Simulation summary

The reaction Br* + H* → HBr(g) (recombinative desorption) at the two atoms of one dimer (Si-Br and Si-H) on otherwise H-passivated Si(001)-2×1 surface (2.36 nm² supercell) was studied in HSE06-D3(BJ)//r²SCAN+rVV10 with a CCSD(T) cluster correction (remark: r2SCAN+rVV10 missed its lab check on barriers; a lower path may exist), where its energetic span of the reaction path, desorption included (largest rise from any state to a later one) equals 3.10 eV. The etch step (*O)2Si(OH)2 + HF(g) + H2O(g) → (*O)SiF(OH)2 + *OH + H2O(g) (HF breaking the Si-O back bond, with H2O as the proton's relay) on OH-covered SiO2 (0001) surface (α-quartz model) with 9.7 silanediol-type hydroxyls per nm², counted as OH (1.44 nm² supercell) was studied in HSE06-D3(BJ)//r²SCAN+rVV10 (remark: r2SCAN+rVV10 missed its lab check on barriers; a better way to the gas may need less), where its effective barrier including desorption, defined as the largest rise from any state to a later state equals 1.60 eV.